First-principles data

SOGGA predicts that Co₂IrPt (R3̄m) has a net magnetization of 1.03 Bohr magnetons per atom. DFT-r2SCAN gives zeta-C₃V₄(101̄1) surface (d_slab = 12.5 Å) an average DOS within approximately ±0.2 eV of the Fermi level of 0.522 states/eV per atom. DD-PBE0 gives As_Mg (6-fold site) in tetragonal Mg₂O₄Ti (1-in-8 replacement) a computed largest energy gap near the Fermi level of 3.149 eV, a computed occupied-unoccupied gap of 3.149 eV, a net spin magnetisation per cell of 1 Bohr magnetons and a largest local spin magnetic moment μ_spin of 0.736 Bohr magnetons. HISS+SOC predicts that W_Mo (site 1 of 3) in Al₁₂Mo₃Ti (Cm) (1-in-6 replacement) (remark: doubtful: the average over energy may be far from the value at the Fermi level itself, and can even change the other way) has an average DOS within approximately ±0.4 eV of the Fermi level of 0.275 states/eV per atom. evGW0@r²SCAN predicts that chalcopyrite-type GeP₂Zn has a computed largest energy gap near the Fermi level of 1.688 eV and a computed occupied-unoccupied gap of 1.688 eV. When it is measured, the band gap is 2.2 eV (chalcopyrite, 298 K). MACE-MPA-0 (machine-learned potential) gives Al₇Ga₅ (C2/m) a frequency of the lowest Γ-point optical mode (negative values denote imaginary frequencies) of 30.75 cm-1. DFT-HSE06 predicts that Co_Al in AlN (F4̄3m) (doped with 12.5% cobalt) has a net spin magnetisation per cell of 4 Bohr magnetons and a largest local spin magnetic moment μ_spin of 2.900 Bohr magnetons. DFT-PBEsol predicts that In₄LaScY₂ (R3̄m) has a formation energy of -0.50 eV/atom. DFT-r2SCAN gives Ag3Cu2InSn2 (Pm) an average DOS within approximately ±0.4 eV of the Fermi level of 0.306 states/eV per atom. DFT-r2SCAN predicts that Mo₅TaW₄(101) surface (P4/mmm) (d_slab = 12.4 Å) has an E_surf of 3.77 J m⁻². DFT-r2SCAN gives F_S (3-fold site) in a sheet of S₃Sc₂ (1-in-21 replacement) a ΔE_sub of -2.04 eV. DFT-r2SCAN gives Hᵢ⁰ in HfZn₈ (I4/mmm) (27-atom supercell, Hf-rich conditions) an energy of formation of 0.28 eV. PET-OMat-S (machine-learned potential) gives CoNi6Ge (Amm2) (far pair) a pair interaction energy (negative = attractive) of 0.175 eV. DFT-r2SCAN predicts that HfNi₂Si₂ (P4/nmm) has an average DOS within approximately ±0.2 eV of the Fermi level of 0.403 states/eV per atom. DFT-PBEsol gives Al₃Co₂Mn(110) surface (P4/mmm) (d_slab = 8.0 Å) an average distance from each atom to its closest neighbor of 2.421 angstrom, a slab thickness between the outermost nuclei of 6.245 angstrom and a min. internuclear distance of 2.379 angstrom. TASK predicts that Au substituting for Si in SiO2 (P6322) (1 in 12) has a net spin magnetisation per cell of 3 Bohr magnetons and a largest local spin magnetic moment μ_spin of 1.133 Bohr magnetons. PET-OMat-S (machine-learned potential) gives Co₅Ni₂Pt (Cm) an average volume per atom of 11.6 Å³/atom. DFT-r2SCAN predicts that Vac_As⁰ in AsLa₂Se (P4/mmm) (relative to the pure elements, supercell of 32 atoms) has an energy of formation of 4.28 eV. vdW-DF-cx predicts that C₄HfNbTa₂ (R3m) has an average DOS within approximately ±0.4 eV of the Fermi level of 0.308 states/eV per atom. DFT-PBEsol predicts that ordered BaNa₀.₅Li₀.₅TeF (P4̄m2) has an average volume per atom of 25.6 Å³/atom. DFT-PBEsol gives Y_In in D019 InTi₃ (P6₃/mmc) (1-in-6 replacement) an average DOS within approximately ±0.4 eV of the Fermi level of 1.261 states/eV per atom. GAM predicts that a neutral Ni vacancy in HMnNiO3 (Cmc21) (24-atom cell) has a computed largest energy gap near the Fermi level of 0.307 eV and a computed occupied-unoccupied gap of 0.000 eV. DFT-HSE06 gives a neutral H interstitial in KCd2F5 (Immm) (32-atom cell, from the pure elements) (remark: doubtful: it includes the strain energy of another functional's geometry) an energy of formation of 1.77 eV. DFT-PBEsol predicts that the (11-20) surface of HgZn4SeTe4 (R3m) (4.3 Å film) has an electron affinity χ of 3.30 eV.